bare Cu(111) surface, Ge atom (bonded to 3 Cu of the surface) of reacted GeH2 (split into Ge (on Cu) and 2 × H (on Cu)), coverage 1.14 × 10¹⁴ cm⁻² | r²SCAN+rVV10 (remark: other products may be lower) | shortest bond length Ge-Cu (to the surface) 2.36 Å | longest bond length Ge-Cu (to the surface) 2.37 Å | height above the adsorbate-free surface's top heavy atom 1.8 Å